## orthorhombic CaMgGeO4 (space group Pnma, no. 62), holes
HSE06 + SOC results
highest power factor over relaxation time (300 K): 13 ×10¹⁰ W/(m K² s)
highest power factor over relaxation time (600 K): 20 ×10¹⁰ W/(m K² s)
highest power factor over relaxation time (900 K): 21 ×10¹⁰ W/(m K² s)

## tetragonal Ta4NiIr (space group I422, no. 97), 193Ir Mössbauer spectrum
r²SCAN results
quadrupole splitting (Ir): -0.62 mm/s
field gradient Vzz (Ir): -3.99 ×10²¹ V/m²
field gradient's asymmetry (Ir): 0.00